Computed values

crystal & symmetry & method & result \\
\hline
triclinic BaCo4InO7 & P1 & r2SCAN+U & RMS atomic displacement (In, a axis, 298 K) 0.075 Å; rms displacement of In along the b axis at 298 K 0.075 Å; rms vibrational amplitude of indium in the c direction at 298 K 0.076 Å; RMS atomic displacement (O, a axis, 298 K) 0.117 Å; rms displacement of O along the b axis at 298 K 0.113 Å; rms vibrational amplitude of oxygen in the c direction at 298 K 0.129 Å \\
Ca2WN3 & P-1 & r²SCAN & RMS atomic displacement (Ca, a axis, 298 K) 0.101 Å; rms displacement of Ca along the b axis at 298 K 0.084 Å; rms vibrational amplitude of calcium in the c direction at 298 K 0.093 Å; RMS atomic displacement (W, a axis, 298 K) 0.072 Å; rms displacement of W along the b axis at 298 K 0.063 Å; rms vibrational amplitude of tungsten in the c direction at 298 K 0.071 Å \\
trigonal barium manganese niobate (Ba3MnNb2O9) & P-3m1 & r2SCAN+U & rms vibrational amplitude of oxygen in the c direction at 298 K 0.092 Å; root-mean-square displacement of oxygen perpendicular to the c axis at 298 K 0.092 Å \\
orthorhombic LaCrOS2 & Pnma & r²SCAN & RMS atomic displacement (O, a axis, 298 K) 0.073 Å; rms displacement of O along the b axis at 298 K 0.079 Å; rms vibrational amplitude of oxygen in the c direction at 298 K 0.085 Å; RMS atomic displacement (S, a axis, 298 K) 0.079 Å; rms displacement of S along the b axis at 298 K 0.080 Å; rms vibrational amplitude of sulfur in the c direction at 298 K 0.078 Å \\
ZnIn2Te2Se2 & P1 & r2SCAN+rVV10 & RMS atomic displacement (Zn, a axis, 298 K) 0.129 Å; rms displacement of Zn along the b axis at 298 K 0.128 Å; rms vibrational amplitude of zinc in the c direction at 298 K 0.126 Å; RMS atomic displacement (In, a axis, 298 K) 0.124 Å; rms displacement of In along the b axis at 298 K 0.123 Å; rms vibrational amplitude of indium in the c direction at 298 K 0.118 Å \\
tetragonal La2MoO6 & I41/acd & r²SCAN & rms vibrational amplitude of lanthanum in the c direction at 298 K 0.072 Å; root-mean-square displacement of lanthanum perpendicular to the c axis at 298 K 0.069 Å; rms vibrational amplitude of molybdenum in the c direction at 298 K 0.060 Å; root-mean-square displacement of molybdenum perpendicular to the c axis at 298 K 0.099 Å; rms vibrational amplitude of oxygen in the c direction at 298 K 0.099 Å; root-mean-square displacement of oxygen perpendicular to the c axis at 298 K 0.102 Å \\
monoclinic PrRuSi2 & P21/m & r²SCAN & RMS atomic displacement (Pr, a axis, 298 K) 0.076 Å; rms displacement of Pr along the b axis at 298 K 0.072 Å; rms vibrational amplitude of praseodymium in the c direction at 298 K 0.063 Å; RMS atomic displacement (Ru, a axis, 298 K) 0.057 Å; rms displacement of Ru along the b axis at 298 K 0.065 Å; rms vibrational amplitude of ruthenium in the c direction at 298 K 0.060 Å \\
orthorhombic aluminum tantalate (AlTaO4) & Pnc2 & r²SCAN & RMS atomic displacement (O, a axis, 298 K) 0.065 Å; rms displacement of O along the b axis at 298 K 0.068 Å; rms vibrational amplitude of oxygen in the c direction at 298 K 0.069 Å \\
monoclinic LiCaGaN2 & P21/c & r²SCAN & RMS atomic displacement (Ga, a axis, 298 K) 0.061 Å; rms displacement of Ga along the b axis at 298 K 0.063 Å; rms vibrational amplitude of gallium in the c direction at 298 K 0.064 Å; RMS atomic displacement (N, a axis, 298 K) 0.070 Å; rms displacement of N along the b axis at 298 K 0.071 Å; rms vibrational amplitude of nitrogen in the c direction at 298 K 0.070 Å \\
monoclinic GeAsP & P21 & r2SCAN+rVV10 & RMS atomic displacement (P, a axis, 298 K) 0.094 Å; rms displacement of P along the b axis at 298 K 0.094 Å; rms vibrational amplitude of phosphorus in the c direction at 298 K 0.129 Å \\
orthorhombic Y2Se2S & Immm & r2SCAN+rVV10 & RMS atomic displacement (S, a axis, 298 K) 0.081 Å; rms displacement of S along the b axis at 298 K 0.146 Å; rms vibrational amplitude of sulfur in the c direction at 298 K 0.090 Å \\
orthorhombic LaSi3N5 & P212121 & r²SCAN & RMS atomic displacement (La, a axis, 298 K) 0.069 Å; rms displacement of La along the b axis at 298 K 0.067 Å; rms vibrational amplitude of lanthanum in the c direction at 298 K 0.070 Å; RMS atomic displacement (Si, a axis, 298 K) 0.052 Å; rms displacement of Si along the b axis at 298 K 0.052 Å; rms vibrational amplitude of silicon in the c direction at 298 K 0.056 Å \\
monoclinic cesium dihydrogen phosphite (CsH2PO3) & P21/c & r²SCAN & RMS atomic displacement (Cs, a axis, 298 K) 0.170 Å; rms displacement of Cs along the b axis at 298 K 0.183 Å; rms vibrational amplitude of cesium in the c direction at 298 K 0.159 Å; RMS atomic displacement (H, a axis, 298 K) 0.224 Å; rms displacement of H along the b axis at 298 K 0.234 Å; rms vibrational amplitude of hydrogen in the c direction at 298 K 0.234 Å \\
rhombohedral BaMn2(PO4)2 & R-3 & r2SCAN+U & rms vibrational amplitude of oxygen in the c direction at 298 K 0.102 Å; root-mean-square displacement of oxygen perpendicular to the c axis at 298 K 0.089 Å \\
orthorhombic Cu3Al & Pmmn & r²SCAN & RMS atomic displacement (Cu, a axis, 298 K) 0.078 Å; rms displacement of Cu along the b axis at 298 K 0.080 Å; rms vibrational amplitude of copper in the c direction at 298 K 0.080 Å; RMS atomic displacement (Al, a axis, 298 K) 0.077 Å; rms displacement of Al along the b axis at 298 K 0.079 Å; rms vibrational amplitude of aluminum in the c direction at 298 K 0.080 Å \\
Cs2Cd(SeO3)2 & R-3m & r²SCAN & rms vibrational amplitude of oxygen in the c direction at 298 K 0.142 Å; root-mean-square displacement of oxygen perpendicular to the c axis at 298 K 0.121 Å \\
Ba2Mg2As2O & P63/mmc & r2SCAN+rVV10 & rms vibrational amplitude of barium in the c direction at 298 K 0.099 Å; root-mean-square displacement of barium perpendicular to the c axis at 298 K 0.095 Å; rms vibrational amplitude of magnesium in the c direction at 298 K 0.085 Å; root-mean-square displacement of magnesium perpendicular to the c axis at 298 K 0.101 Å; rms vibrational amplitude of arsenic in the c direction at 298 K 0.104 Å; root-mean-square displacement of arsenic perpendicular to the c axis at 298 K 0.088 Å \\
hexagonal BABF (BaAl(BO3)F2) & P-62c & r²SCAN & rms vibrational amplitude of oxygen in the c direction at 298 K 0.118 Å; root-mean-square displacement of oxygen perpendicular to the c axis at 298 K 0.077 Å; rms vibrational amplitude of fluorine in the c direction at 298 K 0.089 Å; root-mean-square displacement of fluorine perpendicular to the c axis at 298 K 0.121 Å \\
SrCoGe2O6 & C2/c & r2SCAN+U & RMS atomic displacement (Sr, a axis, 298 K) 0.096 Å; rms displacement of Sr along the b axis at 298 K 0.074 Å; rms vibrational amplitude of strontium in the c direction at 298 K 0.083 Å; RMS atomic displacement (Co, a axis, 298 K) 0.081 Å; rms displacement of Co along the b axis at 298 K 0.076 Å; rms vibrational amplitude of cobalt in the c direction at 298 K 0.071 Å \\
monoclinic barium selenate (BaSeO4) & P21/c & r²SCAN & RMS atomic displacement (O, a axis, 298 K) 0.125 Å; rms displacement of O along the b axis at 298 K 0.139 Å; rms vibrational amplitude of oxygen in the c direction at 298 K 0.126 Å \\
Ho3CuGeS7 & P63 & r²SCAN & rms vibrational amplitude of sulfur in the c direction at 298 K 0.095 Å; root-mean-square displacement of sulfur perpendicular to the c axis at 298 K 0.086 Å \\
K5ThF9 & Cmc21 & r²SCAN & RMS atomic displacement (K, a axis, 298 K) 0.131 Å; rms displacement of K along the b axis at 298 K 0.129 Å; rms vibrational amplitude of potassium in the c direction at 298 K 0.167 Å; RMS atomic displacement (Th, a axis, 298 K) 0.091 Å; rms displacement of Th along the b axis at 298 K 0.093 Å; rms vibrational amplitude of thorium in the c direction at 298 K 0.109 Å \\
rhombohedral TlTmSe2 & R-3m & r2SCAN+rVV10 & rms vibrational amplitude of thallium in the c direction at 298 K 0.150 Å; root-mean-square displacement of thallium perpendicular to the c axis at 298 K 0.147 Å; rms vibrational amplitude of thulium in the c direction at 298 K 0.101 Å; root-mean-square displacement of thulium perpendicular to the c axis at 298 K 0.087 Å; rms vibrational amplitude of selenium in the c direction at 298 K 0.097 Å; root-mean-square displacement of selenium perpendicular to the c axis at 298 K 0.094 Å \\
orthorhombic Ba2La2O5 & Pnma & r²SCAN & RMS atomic displacement (Ba, a axis, 298 K) 0.114 Å; rms displacement of Ba along the b axis at 298 K 0.101 Å; rms vibrational amplitude of barium in the c direction at 298 K 0.110 Å; RMS atomic displacement (La, a axis, 298 K) 0.092 Å; rms displacement of La along the b axis at 298 K 0.092 Å; rms vibrational amplitude of lanthanum in the c direction at 298 K 0.091 Å \\
orthorhombic copper zinc silicon sulfide (Cu2ZnSiS4) & Pmn21 & r²SCAN & RMS atomic displacement (Si, a axis, 298 K) 0.081 Å; rms displacement of Si along the b axis at 298 K 0.081 Å; rms vibrational amplitude of silicon in the c direction at 298 K 0.078 Å; RMS atomic displacement (S, a axis, 298 K) 0.089 Å; rms displacement of S along the b axis at 298 K 0.087 Å; rms vibrational amplitude of sulfur in the c direction at 298 K 0.084 Å \\
monoclinic thorium dicarbide & - & r²SCAN & RMS atomic displacement (Th, a axis, 298 K) 0.068 Å; rms displacement of Th along the b axis at 298 K 0.068 Å; rms vibrational amplitude of thorium in the c direction at 298 K 0.071 Å; RMS atomic displacement (C, a axis, 298 K) 0.082 Å; rms displacement of C along the b axis at 298 K 0.081 Å; rms vibrational amplitude of carbon in the c direction at 298 K 0.082 Å \\
tetragonal Mg14ZnCoO16 & P4/mmm & r2SCAN+U & rms vibrational amplitude of magnesium in the c direction at 298 K 0.064 Å; root-mean-square displacement of magnesium perpendicular to the c axis at 298 K 0.063 Å; rms vibrational amplitude of zinc in the c direction at 298 K 0.065 Å; root-mean-square displacement of zinc perpendicular to the c axis at 298 K 0.067 Å; rms vibrational amplitude of cobalt in the c direction at 298 K 0.059 Å; root-mean-square displacement of cobalt perpendicular to the c axis at 298 K 0.060 Å \\
monoclinic PdP2O7 & P21/c & r²SCAN & RMS atomic displacement (Pd, a axis, 298 K) 0.062 Å; rms displacement of Pd along the b axis at 298 K 0.058 Å; rms vibrational amplitude of palladium in the c direction at 298 K 0.056 Å; RMS atomic displacement (P, a axis, 298 K) 0.065 Å; rms displacement of P along the b axis at 298 K 0.068 Å; rms vibrational amplitude of phosphorus in the c direction at 298 K 0.066 Å \\
orthorhombic CuMnHfSe4 & Imma & r²SCAN & RMS atomic displacement (Hf, a axis, 298 K) 0.102 Å; rms displacement of Hf along the b axis at 298 K 0.110 Å; rms vibrational amplitude of hafnium in the c direction at 298 K 0.114 Å; RMS atomic displacement (Se, a axis, 298 K) 0.098 Å; rms displacement of Se along the b axis at 298 K 0.099 Å; rms vibrational amplitude of selenium in the c direction at 298 K 0.105 Å \\
tetragonal palladium(II) selenide (PdSe) & P42/m & r²SCAN & rms vibrational amplitude of palladium in the c direction at 298 K 0.088 Å; root-mean-square displacement of palladium perpendicular to the c axis at 298 K 0.091 Å; rms vibrational amplitude of selenium in the c direction at 298 K 0.081 Å; root-mean-square displacement of selenium perpendicular to the c axis at 298 K 0.085 Å \\
CsSbO(OH)4 & P-1 & r²SCAN & RMS atomic displacement (Cs, a axis, 298 K) 0.155 Å; rms displacement of Cs along the b axis at 298 K 0.152 Å; rms vibrational amplitude of cesium in the c direction at 298 K 0.140 Å; RMS atomic displacement (Sb, a axis, 298 K) 0.132 Å; rms displacement of Sb along the b axis at 298 K 0.128 Å; rms vibrational amplitude of antimony in the c direction at 298 K 0.101 Å \\
columbite-type magnesium metavanadate & - & r²SCAN & RMS atomic displacement (O, a axis, 298 K) 0.077 Å; rms displacement of O along the b axis at 298 K 0.080 Å; rms vibrational amplitude of oxygen in the c direction at 298 K 0.075 Å \\